| Crystal | Space group | Case | Theory | Computed band gap [eV] |
|---|---|---|---|---|
| RbKAlF5 | Pmmm | +4.5% shear strain between [010] and [100] | DD-RSH-CAM+SOC | 13.48 |
| Sn3P4 | P-43m | on the lattice of Ge3P4 | DFT (PBEsol) | 0.00 |